r2SCAN meta-GGA predicts that Mn4PtRh in #216 (remark: not the ground state) has a magnetic moment per atom of 1.1 Bohr magnetons per atom.
HSE06 hybrid DFT predicts that pyrite-type MnTe2 has a magnetic moment per atom of 1.7 Bohr magnetons per atom.
HSE06 hybrid DFT predicts that Sr3Fe2O4Br2 in I4/mmm (on the lattice of Sr3Fe2O4Cl2) has a magnetic moment per atom of 0.7 Bohr magnetons per atom.
DFT (PBEsol) predicts that Cu2O4Zn in #227 (remark: doubtful: the run may have ended in a false, metastable or unconverged electronic or spin state) has a magnetic moment per atom of 0.0 Bohr magnetons per atom.
HSE12 gives LaO3V in #74 a magnetic moment per atom of 0.0 Bohr magnetons per atom.
PBEsol+SOC gives full-Heusler MnRh2Si a magnetic moment per atom of 1.2 Bohr magnetons per atom.
LDA (VWN) gives FeIr3 in #194 (on the lattice of WIr3) a magnetic moment per atom of 0.7 Bohr magnetons per atom.
DFT-LDA predicts that CoPd2Zn in #99 (+0.75% biaxial strain in the (001) plane) has a magnetic moment per atom of 0.4 Bohr magnetons per atom.
DFT (PBEsol) predicts that Al3Pu in #166 (+1.2% uniaxial strain along [11-20]) (remark: not the ground state) has a magnetic moment per atom of 1.4 Bohr magnetons per atom.
r2SCAN meta-GGA gives Co7Zr in #187 a magnetic moment per atom of 1.2 Bohr magnetons per atom.
HSE06 hybrid DFT gives NaSe2Sm in #166 a magnetic moment per atom of 1.2 Bohr magnetons per atom.
PBEsol+SOC gives Ag8Co in #139 (remark: not the ground state) a magnetic moment per atom of 0.2 Bohr magnetons per atom.